Relaxed structures from a DFT study of an O vacancy near the interface of Al2O3 on Si(001)

They can include metastable forms and reference structures, such as a clean host or a free molecule. Learned potentials proposed many of the starting structures, and made any amorphous part.

A periodic cell (Al108H8O185Si208, charge +1, net moment 1 μB), relaxed in HSE06:
509
Lattice="10.8885 10.8885 0 -10.8885 10.8885 0 0.0498 0.3116 31.9149" pbc="T T T"
O 1.439 4.222 0.101
O 4.035 7.075 0.12
O 1.462 15.086 0.095
O -6.796 6.947 0.17
Si -2.411 2.475 0.463
Si 0.23 5.288 0.536
Si 5.127 5.926 0.543
Si -4.874 10.406 0.548
Si 6.023 10.392 0.497
Si -2.52 13.461 0.546
Si 0.267 16.157 0.549
Si -5.715 5.793 0.573
Si -7.813 8.14 0.624
Si -0.04 0.322 0.667
Si 2.572 3.18 0.715
Si 3.037 8.234 0.713
Si -3.148 8.74 0.662
Si 7.764 8.748 0.658
Si -0.193 11.331 0.683
Si 2.568 14.021 0.725
Si -1.293 4.096 1.847
Si -4.055 6.923 1.844
Si 1.384 6.946 1.81
Si 6.945 12.172 1.803
Si 1.412 17.821 1.804
Si 6.816 6.971 1.856
Si -1.388 9.689 1.886
Si 9.522 9.692 1.896
Si -3.999 12.214 1.854
Si -1.325 15.045 1.872
Si 1.476 1.524 1.973
Si 4.131 4.331 1.976
Si -6.612 9.617 1.95
Si 4.316 9.652 1.994
Si 1.423 12.411 1.989
Si 4.132 15.148 2.01
Si 5.575 13.669 3.147
Si -2.659 5.532 3.153
Si 0.043 8.302 3.178
Si -8.022 10.998 3.237
Si 2.853 11.015 3.241
Si -5.358 13.712 3.158
Si -2.677 16.467 3.171
Si 0.063 19.18 3.17
Si 0.023 2.817 3.32
Si 2.718 5.64 3.304
Si -5.356 8.226 3.344
Si 0.004 13.735 3.329
Si 2.737 16.513 3.308
Si 5.544 8.254 3.381
Si -2.668 11.009 3.358
Si 8.232 10.998 3.364
Si -4.01 4.181 4.545
Si -1.313 6.92 4.547
Si -4.019 15.089 4.549
Si 1.4 4.223 4.635
Si -9.453 9.646 4.556
Si 1.43 9.652 4.558
Si -6.712 12.399 4.593
Si 4.187 12.391 4.592
Si 1.394 15.119 4.64
Si -1.311 17.829 4.558
Si -1.303 1.475 4.691
Si -6.767 6.927 4.675
Si 4.112 6.938 4.675
Si -4.013 9.612 4.681
Si 6.889 9.622 4.711
Si -1.315 12.376 4.693
Si -5.374 5.533 5.947
Si 2.786 2.849 5.959
Si -2.674 2.87 5.988
Si 0.038 5.591 5.97
Si -8.122 8.313 5.985
Si -2.638 8.254 5.989
Si 2.759 8.317 5.987
Si -10.795 10.99 5.97
Si -5.382 11.023 5.986
Si 0.087 10.998 5.965
Si 5.504 11.024 6
Si 2.795 13.743 5.952
Si -2.686 13.766 5.989
Si -5.384 16.433 5.951
Si 0.038 16.487 5.974
Si -2.624 19.154 6.011
Si -1.311 4.23 7.341
Si 4.145 4.207 7.318
Si -4.025 6.902 7.328
Si 1.41 6.947 7.339
Si -1.275 9.644 7.323
Si -6.761 9.668 7.342
Si 4.125 9.665 7.347
Si -9.458 12.37 7.331
Si 1.434 12.373 7.323
Si -1.315 15.122 7.34
Si 4.148 15.096 7.319
Si -4.026 17.795 7.331
Si 1.411 17.839 7.342
Si -1.266 20.538 7.341
Si -4.028 12.39 7.351
Si 6.864 12.391 7.355
Si 0.052 2.848 8.685
Si -2.663 5.577 8.713
Si 2.793 5.575 8.678
Si -5.386 8.29 8.681
Si 0.064 8.31 8.705
Si 5.501 8.291 8.685
Si -8.116 11.015 8.711
Si -2.637 11.015 8.682
Si 2.769 11.016 8.71
Si 8.252 11.019 8.69
Si 0.053 13.737 8.679
Si -5.4 13.756 8.696
Si 5.491 13.757 8.698
Si -2.666 16.467 8.715
Si 2.795 16.464 8.678
Si 0.07 19.2 8.715
Si 1.419 4.219 10.027
Si -1.308 6.971 10.049
Si -4.006 9.654 10.032
Si 6.882 9.654 10.034
Si -6.755 12.388 10.038
Si 4.134 12.386 10.036
Si 1.42 15.106 10.024
Si -1.302 1.495 10.082
Si -4.028 4.218 10.061
Si -6.738 6.93 10.06
Si 4.15 6.927 10.061
Si -9.479 9.666 10.091
Si 1.405 9.664 10.086
Si -1.301 12.381 10.076
Si -4.029 15.105 10.061
Si -1.31 17.859 10.052
Si -2.699 2.849 11.434
Si -5.34 5.601 11.437
Si 0.061 5.604 11.366
Si -8.11 8.286 11.417
Si -2.663 8.312 11.437
Si 2.775 8.284 11.415
Si -5.351 11.054 11.361
Si 5.537 11.053 11.362
Si -8.13 13.73 11.388
Si -2.697 13.736 11.431
Si 2.758 13.725 11.386
Si -5.34 16.49 11.438
Si 0.062 16.491 11.363
Si -2.665 19.201 11.44
Si -10.846 11.02 11.473
Si 0.044 11.018 11.471
Si -1.339 4.287 12.698
Si -6.693 9.682 12.67
Si 4.196 9.677 12.668
Si -6.717 15.064 12.692
Si 4.172 15.059 12.688
Si -1.334 15.172 12.695
Si 1.412 1.516 12.808
Si 1.394 6.927 12.779
Si -3.975 6.958 12.847
Si -1.356 9.678 12.846
Si 9.531 9.68 12.847
Si -4.047 12.369 12.829
Si 1.416 12.397 12.81
Si 6.84 12.367 12.829
Si 1.394 17.816 12.775
Si -3.977 17.846 12.851
Si 2.836 5.518 14.013
Si 2.835 16.402 14.003
Si -0.043 2.939 14.054
Si -5.35 8.417 14.099
Si 5.535 8.415 14.106
Si -8.02 10.994 14.057
Si 2.872 10.982 14.061
Si -0.039 13.824 14.052
Si -2.6 5.567 14.221
Si -0.002 8.271 14.16
Si 5.459 13.748 14.163
Si -5.427 13.754 14.165
Si -2.593 16.456 14.216
Si 0 19.161 14.157
Si -2.727 11.036 14.27
Si 8.158 11.034 14.273
Si -6.725 6.964 15.254
Si 4.161 6.966 15.273
Si 1.442 4.192 15.356
Si -9.44 9.67 15.351
Si 1.451 9.659 15.358
Si 1.449 15.075 15.354
Si -1.388 1.656 15.517
Si -1.383 12.543 15.517
Si -4.036 15.089 15.52
Si 6.843 15.083 15.521
Si -6.79 12.376 15.553
Si 4.109 12.362 15.556
Si -1.287 6.945 15.68
Si -4.113 9.69 15.707
Si 6.776 9.685 15.713
Si -1.281 17.833 15.675
Si -10.42 11.488 16.397
Si 0.475 11.487 16.392
Si 2.145 2.291 16.563
Si -5.184 5.901 16.638
Si 5.719 5.905 16.643
Si 2.674 8.126 16.628
Si 2.161 13.173 16.559
Si 2.683 19.023 16.6
Si 0.529 16.697 16.746
Si 0.515 5.8 16.758
Si -2.916 8.109 17.026
Si -2.926 13.622 17.04
Si 7.955 13.619 17.04
Si -2.899 19 17.03
Si -5.291 11.333 17.074
Si 5.604 11.322 17.096
O 1.579 17.909 17.132
O 1.571 7.006 17.166
O -4.038 6.918 17.279
O -4.019 17.804 17.292
O -3.921 12.282 17.499
O 6.976 12.271 17.512
H 0.155 0.325 17.831
H 4.949 5.336 17.763
O -7.304 8.72 17.79
O 3.571 8.721 17.816
H 0.167 11.203 17.823
H 4.932 16.229 17.764
O 2.126 2.37 18.228
O 0.413 5.042 18.208
O 2.17 13.25 18.224
O 0.445 15.946 18.201
O -2.387 8.755 18.406
O 8.534 8.773 18.395
O -2.62 3.359 18.468
O -2.606 14.237 18.475
O -5.699 11.287 18.709
O 5.203 11.272 18.732
Al 1.046 14.518 19.241
Al 1.043 3.633 19.268
O -9.401 10.041 19.293
O 1.462 10.044 19.306
Al 1.613 11.749 19.284
Al -9.295 11.752 19.292
Al -7.186 8.277 19.448
Al -3.876 11.799 19.392
Al 7.031 11.79 19.41
Al 3.722 8.282 19.474
O 2.479 4.688 19.6
O -5.489 7.616 19.625
O 5.428 7.632 19.616
O -2.119 11.504 19.602
O 8.786 11.521 19.634
O 2.477 15.548 19.634
Al 1.142 6.066 19.733
O 0.343 12.939 19.694
O 0.349 2.053 19.77
O -5.492 15.622 19.828
O 5.397 15.582 19.84
Al 1.138 16.936 19.762
O -3 5.629 19.856
Al 8.656 9.65 19.938
Al -2.269 9.656 19.932
O -2.971 16.507 19.875
O 2.228 7.492 20.014
Al -4.63 17.062 20.038
O 2.227 18.365 19.997
Al -3.272 3.785 20.134
Al -4.664 6.157 20.051
O -0.224 7.221 20.084
Al -3.255 14.672 20.144
O -0.209 18.108 20.117
O -4.011 10.196 20.31
O 6.916 10.174 20.308
O -4.318 13.199 20.309
O 6.57 13.193 20.321
Al 0.829 8.791 20.365
Al -6.458 11.116 20.383
Al 4.467 11.11 20.427
Al 0.844 19.682 20.361
O 2.907 11.935 20.503
O -7.994 11.966 20.491
Al 3.887 4.46 20.573
O 0.267 4.703 20.58
Al -1.063 12.485 20.627
Al 3.892 15.299 20.594
O 0.228 15.559 20.552
Al -1.071 1.605 20.693
Al -1.813 6.679 20.672
O -6.628 9.426 20.673
O 4.294 9.415 20.714
Al -1.771 17.523 20.726
O -0.757 9.623 20.832
O -0.715 20.564 20.833
Al -4.899 8.749 20.957
Al 6.043 8.73 20.974
O -2.859 8.138 21.085
O -2.801 19.011 21.092
O -1.841 3.157 21.158
O -1.835 14.009 21.171
O -6.75 13.957 21.61
O 4.118 13.907 21.655
O -4.795 6.602 21.802
O 6.121 6.64 21.791
O -5.718 11.649 21.918
O 5.26 11.617 21.941
O 3.404 5.528 22.017
O -0.296 11.813 22.05
Al -5.055 13.408 22.046
O 3.408 16.374 22.019
Al -0.499 4.545 22.127
O 1.346 9.202 22.132
Al -8.022 12.792 22.061
Al 2.788 12.774 22.059
Al 5.854 13.387 22.074
O -3.969 14.954 22.053
O 6.919 14.954 22.069
Al -0.468 15.296 22.133
O 1.375 20.099 22.104
O -0.351 0.958 22.179
O -1.845 5.764 22.219
O -1.813 16.57 22.252
O 1.581 3.149 22.376
O 1.505 13.98 22.386
Al -0.265 10.041 22.535
Al -0.229 20.917 22.56
Al 4.661 6.499 22.742
O -4.743 9.155 22.733
O 6.275 9.156 22.748
Al 4.638 17.36 22.76
Al -2.734 8.468 22.883
Al 8.208 8.458 22.903
Al -4.302 10.946 22.931
Al 6.719 10.946 22.947
O -3.585 12.569 22.925
O 7.391 12.576 22.921
Al -2.56 3.156 22.966
Al 2.162 4.696 22.984
O 0.706 5.662 23.045
Al -2.594 14.003 22.974
Al 2.171 15.507 22.968
O 0.721 16.462 23.003
Al -3.693 5.593 23.09
Al -3.669 16.474 23.099
O -0.946 8.344 23.221
O -0.894 19.158 23.156
O -6.938 7.961 23.281
O 4.002 8.006 23.255
O -2.637 10.222 23.307
O 8.414 10.222 23.343
O 2.148 11.745 23.329
O -8.744 11.824 23.328
Al 0.499 1.995 23.428
O -0.805 3.286 23.403
Al 2.433 8.79 23.409
Al 2.374 19.613 23.411
Al 0.393 12.682 23.523
O -0.851 14.046 23.451
Al -0.014 17.82 23.899
Al 0 7.038 23.95
O -3.303 7.181 23.954
O -5.696 13.623 23.963
O 5.31 13.638 23.976
O -5.413 16.478 23.973
O 5.467 16.484 24.013
O -3.225 18.043 23.979
O -2.936 4.394 24.316
Al -6.001 9.19 24.297
Al 5.001 9.188 24.29
O -0.22 10.837 24.26
O -2.994 15.219 24.32
O 2.988 15.018 24.433
O 0.034 21.502 24.352
O 2.944 4.198 24.479
O -5.278 10.837 24.5
O 5.741 10.835 24.506
O 1.442 18.646 24.546
O 1.465 7.861 24.568
Al -6.16 15.124 24.691
Al 4.748 15.102 24.712
O -7.817 9.711 24.758
O 3.199 9.753 24.753
Al 9.259 10.422 24.919
Al -1.82 10.457 24.865
Al -8.989 11.277 25.079
Al 2.153 11.343 25.091
Al -5.956 12.318 25.078
Al 5.091 12.322 25.081
O 0.941 2.122 25.248
O 1.051 12.943 25.289
O -0.64 16.911 25.266
O -0.653 6.189 25.358
Al -2.04 5.102 25.619
Al -3.594 7.689 25.616
Al -2.054 15.917 25.587
Al 7.438 7.694 25.67
O -5.274 8.345 25.725
O 5.747 8.311 25.652
O -7.582 12.421 25.68
O 3.46 12.466 25.67
Al 2.295 3.111 25.833
O -2.433 9.026 25.755
O 8.643 9.007 25.777
Al 2.345 14.022 25.84
Al 2.014 8.491 26.18
O -2.428 11.458 26.22
O 8.588 11.469 26.207
Al 1.921 19.331 26.162
O 1.419 10.258 26.435
O -3.2 6.168 26.473
O -5.09 12.927 26.529
O 4.509 15.249 26.492
O -6.335 15.32 26.466
O -3.101 17.02 26.488
O -9.447 10.208 26.612
O 5.88 12.899 26.561
O 1.881 15.751 26.597
O 1.854 4.919 26.676
O 3.48 7.488 26.733
O -1.005 4.23 26.795
O -1.049 15.069 26.802
Al 0.271 16.535 26.82
Al 0.274 5.813 26.893
O 3.406 18.368 26.878
Al 3.452 5.767 27.037
O 0.679 18.299 26.996
O 0.771 7.588 27.146
Al 3.416 16.597 27.101
Al 7.365 12.248 27.158
Al -3.62 12.28 27.165
Al 5.231 8.158 27.426
Al -2.737 9.774 27.381
Al 8.25 9.775 27.413
Al -5.776 8.141 27.515
O 7.247 8.321 27.694
Al 4.743 13.745 27.681
O 2.767 13.752 27.71
O -8.052 13.857 27.715
Al -6.123 13.868 27.663
O -3.812 8.371 27.809
Al 0.389 10.879 27.752
Al -1.171 2.916 27.929
O -1.008 9.766 27.939
Al -1.258 13.865 28.023
O 8.002 13.541 28.113
O -1.003 20.617 28.106
Al -3.335 6.657 28.204
Al -10.305 10.639 28.167
O -3.99 10.894 28.186
O 7.051 10.911 28.227
O -2.973 13.522 28.193
Al -3.241 17.528 28.211
O -5.322 6.566 28.319
O 5.685 6.591 28.273
O -0.301 12.416 28.349
Al -0.207 19.021 28.324
O 4.688 9.455 28.381
O -0.203 1.476 28.512
Al -0.279 8.184 28.453
O -1.54 7 28.556
O 0.488 16.117 28.626
Al 1.895 4.379 28.683
O 0.473 5.395 28.668
O -6.509 9.438 28.672
O -1.444 17.882 28.697
O 3.345 5.385 28.818
O 4.44 12.254 28.801
O -6.378 12.361 28.839
Al 1.889 15.074 28.776
O 1.791 10.962 28.929
O 5.653 14.651 28.931
O 3.319 16.133 28.867
Al 2.711 12.438 28.951
O -5.269 14.752 28.954
O 1.165 19.842 28.997
Al 5.465 10.768 29.135
Al -8.089 12.681 29.06
Al -5.46 10.859 29.202
O -8.833 11.163 29.174
O -2.972 5.283 29.297
O -2.884 16.125 29.281
Al 5.011 5.476 29.428
Al -8.175 9.524 29.53
Al 7.355 14.531 29.483
Al -3.602 14.563 29.549
Al 5.008 16.227 29.452
O -1.022 3.634 29.572
Al -1.113 5.508 29.593
Al -1.047 16.323 29.632
O -0.992 14.413 29.697
O 1.646 2.943 29.835
O 0.533 8.64 29.847
O 1.639 13.608 29.848
Al -0.006 2.346 30.137
Al -0.028 12.978 30.181
Al 1.407 9.958 30.372
O -5.196 10.9 30.892
O 5.72 10.894 30.851
O 0.422 11.344 31.041
O -5.327 16.474 31.038
O 7.652 13.957 31.075
O 5.563 16.329 31.061
O -0.602 5.998 31.176
H -2.688 8.702 31.184
H 8.243 8.667 31.198
O -8.109 9.257 31.199
O -3.36 14.053 31.16
O -0.477 16.935 31.153
O 2.61 9.583 31.495
H -7.5 13.729 31.522
H 3.395 13.694 31.543
O -0.896 1.875 31.693
O -1.102 12.871 31.883
